Computed values

Formula & Symmetry & Case & Method & Total magnetic moment per atom [μ_B/atom] \\
\hline
Ir7Ni & Fm-3m & +3% uniaxial strain along [110] & PBEsol & 0.25 \\
PtCoFe & P6₃/mmc, hexagonal & - & r2SCAN & 1.73 \\
Mn₂VGe & P4/mmm, tetragonal & (100)-plane biaxial strain: -1.2% & PBEsol & 0.23 \\
Cr₅CuSe₈ & F4̄3m, cubic & (001)-plane biaxial strain: +2.4% & WC & 1.07 \\
Pd₇Mn₃ & C2/m, monoclinic & antiferromagnetic order between adjacent (010) planes & PBEsol & 0.00 \\
Co₄FeNi₅ & P4/mmm, tetragonal & fixed Mn₅FeCo₄ cell & SOGGA & 1.29 \\
Fe₇SrO₁₂ & Im3̄, cubic & - & AM05 & 0.71 \\
NiCo₃Fe₃ & I4mm, tetragonal & (110)-plane biaxial strain: +1.2% & PBEsol & 1.81 \\